First-principles data

IrZnAl [I4mm] by HSE → enthalpy of formation -0.60 eV per atom